{"formula": "Sc5Y", "sg": "No. 8", "xc": "r2SCAN meta-GGA", "remark": "metallic, and in good metals electrons carry most of the heat", "bulk/shear modulus ratio": 1.56, "vl [km/s]": 5.47, "shear-wave speed cs [km/s]": 3.22, "average sound velocity [km/s]": 3.57, "Debye temperature (ΘD) [K]": 357, "κ_min [W/(m·K)]": 0.75}
{"formula": "Hf4AuC2Bi", "sg": "No. 187", "xc": "r2SCAN meta-GGA", "remark": "metallic, and in good metals electrons carry most of the heat", "bulk/shear modulus ratio": 2.47, "vl [km/s]": 4.11, "shear-wave speed cs [km/s]": 2.11, "average sound velocity [km/s]": 2.36, "Debye temperature (ΘD) [K]": 272, "κ_min [W/(m·K)]": 0.70}
{"formula": "ordered Sr3.5Ca0.5IrO6", "sg": "No. 155", "xc": "r2SCAN meta-GGA", "bulk/shear modulus ratio": 2.00, "vl [km/s]": 5.35, "shear-wave speed cs [km/s]": 2.93, "average sound velocity [km/s]": 3.27, "Debye temperature (ΘD) [K]": 399, "κ_min [W/(m·K)]": 1.0}
{"formula": "Sn3Zr5Se", "sg": "No. 193", "xc": "r2SCAN meta-GGA", "remark": "metallic, and in good metals electrons carry most of the heat", "bulk/shear modulus ratio": 1.59, "vl [km/s]": 5.31, "shear-wave speed cs [km/s]": 3.11, "average sound velocity [km/s]": 3.44, "Debye temperature (ΘD) [K]": 368, "κ_min [W/(m·K)]": 0.83}
{"formula": "Pd5P2", "sg": "C2/c", "xc": "r2SCAN meta-GGA", "remark": "metallic, and in good metals electrons carry most of the heat", "bulk/shear modulus ratio": 4.77, "vl [km/s]": 4.56, "shear-wave speed cs [km/s]": 1.85, "average sound velocity [km/s]": 2.09, "Debye temperature (ΘD) [K]": 253, "κ_min [W/(m·K)]": 0.76}
{"formula": "SrK2P4O12", "sg": "No. 82", "xc": "r2SCAN meta-GGA", "bulk/shear modulus ratio": 1.22, "vl [km/s]": 4.60, "shear-wave speed cs [km/s]": 2.88, "average sound velocity [km/s]": 3.17, "Debye temperature (ΘD) [K]": 384, "κ_min [W/(m·K)]": 0.95}
{"formula": "ZnInVF6", "sg": "C2", "xc": "r2SCAN+U", "bulk/shear modulus ratio": 3.24, "vl [km/s]": 3.70, "shear-wave speed cs [km/s]": 1.73, "average sound velocity [km/s]": 1.95, "Debye temperature (ΘD) [K]": 229, "κ_min [W/(m·K)]": 0.62}
{"formula": "DyTaO4", "sg": "C2/c", "xc": "r2SCAN meta-GGA", "bulk/shear modulus ratio": 2.14, "vl [km/s]": 5.45, "shear-wave speed cs [km/s]": 2.92, "average sound velocity [km/s]": 3.26, "Debye temperature (ΘD) [K]": 422, "κ_min [W/(m·K)]": 1.2}
{"formula": "Co8HfSc3", "sg": "No. 160", "xc": "r2SCAN meta-GGA", "remark": "metallic, and in good metals electrons carry most of the heat", "bulk/shear modulus ratio": 4.52, "vl [km/s]": 4.82, "shear-wave speed cs [km/s]": 1.99, "average sound velocity [km/s]": 2.25, "Debye temperature (ΘD) [K]": 281, "κ_min [W/(m·K)]": 0.86}
{"formula": "AlFeTeO6", "sg": "No. 163", "xc": "r2SCAN+U", "bulk/shear modulus ratio": 1.77, "vl [km/s]": 7.81, "shear-wave speed cs [km/s]": 4.43, "average sound velocity [km/s]": 4.93, "Debye temperature (ΘD) [K]": 676, "κ_min [W/(m·K)]": 2.0}
{"formula": "Pt7ZrGe2", "sg": "No. 139", "xc": "r2SCAN meta-GGA", "remark": "metallic, and in good metals electrons carry most of the heat", "bulk/shear modulus ratio": 2.89, "vl [km/s]": 4.38, "shear-wave speed cs [km/s]": 2.13, "average sound velocity [km/s]": 2.39, "Debye temperature (ΘD) [K]": 280, "κ_min [W/(m·K)]": 0.74}
{"formula": "SrPTe3", "sg": "P21/c", "xc": "r2SCAN+rVV10", "bulk/shear modulus ratio": 2.23, "vl [km/s]": 3.05, "shear-wave speed cs [km/s]": 1.61, "average sound velocity [km/s]": 1.80, "Debye temperature (ΘD) [K]": 168, "κ_min [W/(m·K)]": 0.34}